formula	space group	case	method	remark	result
Pt₃Ni₂Cd	P4/mmm	-	r²SCAN	-	calculated VBM–CBM gap 0.00 eV
Ta3ZrC4	P-6m2	-	PET-MAD-S 1.6 (machine-learned potential)	-	enthalpy of formation -0.67 eV atom⁻¹
CoNi₂	Fmmm	-	LDA	-	magnetic moment per atom 0.93 μB per atom
K₂RuO₂Cl₄	I4/mmm	-	MACE-MPA-0 (machine-learned potential)	-	average volume per atom 28.0 Å^3/atom
YScAl₂N₄	C2/m	under biaxial strain of +1.2% in the (010) plane	HSE12s	-	calculated Eg^dir 2.821 eV
AgInGeTe4	I-4	-	RPA@r²SCAN	doubtful: it includes the strain energy of another functional's geometry	enthalpy of formation -0.20 eV atom⁻¹
Cs₂Pb₂I₂Cl₃Br	Amm2	shear strain of +5.4% between the [100] and [001] directions	GGA-PBEsol	-	calculated Eg^dir 1.619 eV
Ca₄SOF₄	C2/m	-	SevenNet-0 (machine-learned potential)	-	average volume per atom 16.0 Å^3/atom
InGa₂Al₂As₅	I4̄m2	-	r²SCAN	-	directionally averaged hole effective mass (harmonic mean) 0.178 m_e
Ga₃AlN₃As	P3m1	shear strain of +2.4% between the [11̄00] and [112̄0] directions	HSE	-	calculated VBM–CBM gap 0.00 eV
CuGa₃Sb₂Te₂	P4̄m2	-	HSE	-	enthalpy of formation -0.33 eV atom⁻¹
HfZrZn₂	Fm3̄m	-	MACE-MPA-0 (machine-learned potential)	-	enthalpy of formation -0.24 eV atom⁻¹